Simulation summary

Pb2ZnO2Cl2 in C2/m was studied in hybrid DFT (HSE06), where its calculated band gap equals 3.5 eV.

Zr6RuSe in P-1 was studied in hybrid DFT (HSE06), where its calculated band gap equals 0.0 eV.

Within r2SCAN+rVV10, MgSn3O4 in P4mm is found to have a calculated band gap of 0.5 eV.

Within r2SCAN+rVV10, Ga5B2N5P2 in R3m is found to have a calculated band gap of 0.0 eV.

Within sX-LDA, BaLuCuCoO5 in P4mm (remark: doubtful: the run may have ended in a false, metastable or unconverged electronic or spin state) is found to have a calculated band gap of 0.0 eV.

Ga2Se2Te in I41md (biaxial ε∥ = -1.5%, (001) plane) was studied in PBEsol+D3 (remark: doubtful: the result may owe much to the strain of another method's geometry), where its calculated band gap equals 1.7 eV.

La12PdAuIn4 in P-62m (-1.5% biaxial strain in the (0001) plane) was studied in hybrid DFT (HSE06), where its calculated band gap equals 0.0 eV.

Ta2FeCo2 in Immm was studied in OFR2, where its calculated band gap equals 0.0 eV.

KVN2 in Fd-3m (fixed RbVN2 cell) was studied in HSE03, where its calculated band gap equals 1.1 eV.

Within hybrid DFT (HSE06), δ-WN in P-6m2 (+6.75% shear strain between [0001] and [1-100]) is found to have a calculated band gap of 0.0 eV.

Li2RaGeSe4 in I-42m ([100] axis strained uniaxially by -1.6%) was studied in hybrid DFT (HSE06), where its calculated band gap equals 2.5 eV.

Mg3Y2Co2 in Cmmm (+3.6% shear strain between [100] and [010]) was studied in DFT (PBEsol), where its calculated band gap equals 0.0 eV.

Within HSE03, Au4In in Imma is found to have a calculated band gap of 0.0 eV.

Within r2SCAN-L, Ir3Sn4 in C2/m is found to have a calculated band gap of 0.0 eV.

C27H20OSe2 in P-1 was studied in HSE06+D3, where its calculated band gap equals 2.5 eV.

Within hybrid DFT (HSE06), BaLiP in P63/mmc is found to have a calculated band gap of 1.6 eV.

Within DFT-LDA, GeSnO2I2 in P4mm is found to have a calculated band gap of 0.0 eV.

Within hybrid DFT (HSE06), M'-lutetium tantalate in P2/c (biaxial ε∥ = +1.5%, (010) plane) is found to have a calculated band gap of 5.6 eV.

C26H18Se2 in P-1 (pressure: 2 GPa) was studied in HSE06+D3, where its calculated band gap equals 2.6 eV.

CrRh2Ge in I4/mmm was studied in DFT-LDA, where its calculated band gap equals 0.0 eV.

Within SCAN+rVV10, Li2TaO3 in C2/c is found to have a calculated band gap of 0.0 eV.

MoMn2Al5 in I4/mmm ([100] axis strained uniaxially by -1.5%) was studied in HSEsol, where its calculated band gap equals 0.0 eV.

CrMo2O8 in P-3m1 was studied in DFT-LDA, where its calculated band gap equals 0.0 eV.

Within hybrid DFT (HSE06), ZrTiPd2Si2 in P-4m2 (ordering with P-4m2 symmetry, 100% of pairs unlike) is found to have a calculated band gap of 1.0 eV.

Within hybrid DFT (HSE06), Nb2WVSe8 in Cmmm is found to have a calculated band gap of 0.0 eV.

Within HSE12+SOC, Ti2MnRh2AuGa2 in P-4m2 is found to have a calculated band gap of 0.0 eV.

SiGe in P-4m2 was studied in hybrid DFT (HSE06), where its calculated band gap equals 1.0 eV. As measured, Si0.5Ge0.5 (alloy, amorphous) has an optical gap of 1.43 eV (film, hydrogenated a-Si,Ge:H, about 50 at.% Ge, magnetron sputtered, Tauc plot).

HfSiC2 in R3m ([0001] axis strained uniaxially by +2.25%) was studied in DFT (PBEsol), where its calculated band gap equals 0.6 eV.

Within DFT (PBEsol), BaMg2Ag4 in I4/mmm is found to have a calculated band gap of 0.0 eV.

AuAg2Se2 in C2/m was studied in DFT-LDA, where its calculated band gap equals 0.0 eV.

Within DFT (r2SCAN), SbInO3 in Pnma (shear strain of +1.2% between the [010] and [001] directions) is found to have a calculated band gap of 2.2 eV.

C2Cl4N3P in Cmcm (pressure: 0.5 GPa) was studied in evGW0@r2SCAN, where its calculated band gap equals 6.6 eV.